DFT results

crystal & system & theory & remark & result \\
\hline
Al2O3 & recoiling Al atom, corundum structure, bonded to 6 O, 190-atom cell at 0 K, kicked along [1 -0.12 -0.88 -0.05], 38° from pointing at a bonded neighbour, on a line that passes 0.8 Å from the Al atom 2.7 Å ahead & r²SCAN molecular dynamics & - & max. PKA displacement (E$_{PKA}$ = 11.9 eV) 1.22 Å; max. PKA displacement (E$_{PKA}$ = 14.3 eV) 1.35 Å; max. PKA displacement (E$_{PKA}$ = 17.2 eV) 1.46 Å; max. PKA displacement (E$_{PKA}$ = 20.6 eV) 1.55 Å; max. PKA displacement (E$_{PKA}$ = 24.8 eV) 1.65 Å; max. PKA displacement (E$_{PKA}$ = 29.7 eV) 1.76 Å \\
slab of Si(111) whose top-layer atoms are each capped with one H & etch step (*Si)3Si• + BCl3(g) → (*Si)3SiCl + BCl2(g) (the dangling bond taking Cl from BCl3), simulation box with 1.15 nm² in-plane area & r²SCAN+rVV10 & its k-points omit Γ, so the gap may be too wide & E$_{LUMO}$ of the reacted slab (E$_{vac}$ = 0, any gas product removed) -3.83 eV \\
low quartz (SiO$_2$) & Hf–C complex ($\mathrm{Hf_{Si}}$–$\mathrm{C_{Si}}$), charge 0, atom: C with 4 O at 1.36 to 1.41 Å, part of the defect & PBEsol ΔSCF on r²SCAN geometries & such values missed their lab check & C 1s core-level binding energy shift relative to substitutional C on the Si site in charge state 0 -0.53 eV \\
dissociative electron ionisation of an isolated CClI$_2$ molecule into CClI⁺, atomic iodine and 2 outgoing electrons & - & ωB97M-V//ωB97X-D3(BJ) & not checked against measurements & thermochemical onset at 0 K 10.30 eV \\